First-principles data

When NaH$_{4}$N$_{3}$C$_{3}$O$_{4}$ (P-1) is calculated with RPBE+D3 (remark: doubtful: it includes the strain energy of another functional's geometry), the formation energy from the elements is -0.84 eV per atom.
We ran LDA on alpha-cristobalite-like CO$_{2}$ (100) (film thickness 4.0 Å) and found that its electron affinity χ is 3.68 eV.
When Cl substituting for O (next to 1 Ga and 2 Ge) in Ga2Al2GeO8 (C2/m) (1 in 16) is calculated with PBEsol, the theoretical largest energy gap near the Fermi level is 2.447 eV and the theoretical ε(lowest unoccupied) − ε(highest occupied) is 0.000 eV.
We ran r2SCAN on a neutral vacancy on the sulfur sublattice (site 1 of 2) in K5RbS6 (Amm2, orthorhombic) (36-atom cell, μ_i = μ_i(pure element)) (remark: doubtful: it includes the strain energy of another functional's geometry) and found that its formation energy is 1.21 eV.
When GaIn$_{4}$P$_{3}$Sb$_{2}$ (11-20) (R3m) (film thickness 4.3 Å) is calculated with PBEsol, the E$_{vac}$ − E$_{VBM}$ is 5.21 eV.
We ran vdW-DF2 on a $\mathrm{V_{C}}$ (q = 0) center (next to 4 Nb and 2 Ti) in NbTiC$_{2}$ (P4/mmm) (32-atom supercell) and found that its density of states N(E) averaged over approximately E$_{F}$ ± 0.4 eV is 0.296 states/eV per atom.
We ran LDA on a $\mathrm{H_{i}}$ (q = 0) center in Ti$_{2}$C (Fd-3m) (24-atom supercell) and found that its density of states N(E) averaged over approximately E$_{F}$ ± 0.4 eV is 0.504 states/eV per atom.
We ran PW91 on ZrHfSi$_{2}$ (Pmc2$_{1}$) and found that its density of states N(E) averaged over approximately E$_{F}$ ± 0.4 eV is 0.290 states/eV per atom.
When Ag2Bi2SeS3 (R-3m) is calculated with PBEsol, the crystal density is 7.654 g/cm³, the mean nearest-neighbour (NN) spacing is 2.755 angstrom, the lattice parameter a is 8.055 angstrom, the length of lattice vector c is 18.74 angstrom, the mean nearest-neighbour (NN) distance of selenium for a coordination number of 6 is 2.806 angstrom and the mean nearest-neighbour (NN) distance of sulfur for a coordination number of 6 is 2.801 angstrom.
When TaNbC2 (R-3m) is calculated with PBE, the density of states N(E) averaged over approximately E$_{F}$ ± 0.2 eV is 0.331 states/eV per atom and the average v$_{F}$ is 7.701 10⁵ m/s.
When Zr substituting for In in InGaScSb3 (I4mm) (1 in 5) is calculated with PBE, the density of states N(E) averaged over approximately E$_{F}$ ± 0.4 eV is 0.430 states/eV per atom.
We ran r2SCAN on a $\mathrm{Se_{F}}$ center in Ta$_{2}$F (Fmmm) (1/12 substitution) and found that its lattice parameter a is 3.377 angstrom, its cell parameter along the b axis is 4.365 angstrom, its length of lattice vector c is 13.22 angstrom, its average distance from the dopant site to its 2 nearest neighbors is 2.393 angstrom and its change in average atomic volume is 1.819 %.
When chalcopyrite CdSiAs2 (I-42d) is calculated with r2SCAN, the elastic constant C$_{44}$ is 47.74 GPa, the Poisson's ratio (Hill) is 0.283, the longitudinal sound speed in the polycrystalline material is 4.784 km/s, the transverse wave speed c$_{T}$ in a polycrystalline solid is 2.632 km/s and the Debye temperature derived from elastic moduli is 302.8 K.
As measured, KCl (Fm-3m) has an electron affinity of 0.4 eV. We ran r2SCAN on rock-salt KCl (001) (Fm-3m) (film thickness 15.6 Å) and found that its electron affinity χ is 0.72 eV.
When a $\mathrm{Sn_{Ga}}$ center (next to 1 Ga and 3 Se) in Ga$_{2}$SeS (P-6m2) (1/16 substitution) is calculated with PBE+D3(BJ), the substitution energy E$_{sub}$ is 1.57 eV.
We ran MACE-MPA-0 (machine-learned potential) on NbTa$_{5}$C$_{2}$N (P1) and found that its transverse wave speed c$_{T}$ in a polycrystalline solid is 2.771 km/s and its Debye temperature derived from elastic moduli is 385.0 K.
We ran r²SCAN+rVV10 on a nanosheet of AsSbCl3I3 (P3, #143) (1-layer-thick film) (remark: doubtful) and found that its E$_{vac}$ − E$_{VBM}$ is 7.04 eV.
When Al$_{3}$NiRu (100) (I4mm) (film thickness 7.6 Å) is calculated with r2SCAN, the work function Φ is 4.05 eV.
When Mn3ZnF8 (P2/m) is calculated with LDA, the electron band mass is 0.48 mₑ.
When a $\mathrm{Sb_{Cd}}$ center in ZnCdS$_{2}$ (P3m1) (25% Sb doping) is calculated with PBEsol (remark: doubtful), the total spin magnetic moment of the cell is 0.290 Bohr magnetons and the maximum site-projected spin moment is 0.068 Bohr magnetons.
When WZnO$_{4}$ (001) (P2/c) (film thickness 10.0 Å) is calculated with PBE, the mean nearest-neighbour (NN) spacing is 1.841 angstrom, the film thickness (nucleus to nucleus) is 9.600 angstrom and the shortest interatomic distance is 1.793 angstrom.
We ran PBE on the (110) surface of Au2CuSn (P4mm) (5.0 Å film) and found that its work function Φ is 4.60 eV.
We ran AM05 on a $\mathrm{Au_{Ni}}$ center in Bi$_{2}$NiPdY$_{2}$ (R3m) (1/4 substitution) (remark: doubtful: it includes the strain energy of another functional's geometry) and found that its substitution energy E$_{sub}$ is 0.09 eV.
When the (11-20) surface of InGaS3 (R3c) (6.4 Å film) is calculated with HSE06@PBE, the electron affinity χ is 4.77 eV.